Calculated properties

According to r2SCAN on r2SCAN+rVV10 geometries, a Cl atom (bonded to Nb, and to Hf of the surface; Cl-Nb 2.51 Å, Cl-surface Hf 2.61 Å) of intact adsorbed NbCl5 on hydroxylated m-HfO2(-111) with terminal and bridging OH coverages of 2.3 and 2.3 nm⁻² (adsorbate coverage of 0.76 per nm²) (remark: a bond of the surface opens) has a ground-state q_Bader(Cl) of -0.61 e, a q_Bader(Cl) with the core hole (hole charge included) of 0.03 e and an increase in the adsorbate's Bader electron population with the core hole (an overestimate of the charge transfer) of 0.19.
At the r2SCAN ΔSCF on r2SCAN+rVV10 geometries level, a C atom (in CH3O3S; bonded to 3 H and S) of reacted MeSO3H (split into CH3O3S (on Cu) and H (on O)) on bare Cu2O(111) (coverage 0.81 per nm²) (remark: its lab check passed, but had no case like this; another termination may be more stable; the surface is metastable, as it has a lower form; includes a rearrangement of the slab; other products may be lower; less sure, as electrons probably drifted into a level that the hole pulls down) shows a C 1s binding energy (referenced to the vacuum level of the adsorbate-free surface, calibrated to one measured line) of 290.92 eV.